Calculated properties

TiSn₃Te₄S₄ (space group P2/m, #10)
functional: rVV10
remark: doubtful: the cell and its end members may not have kept one structure
energy of mixing from TiSn3S8 and TiSn3Te8 in the P2/m structure: 23.43 meV/atom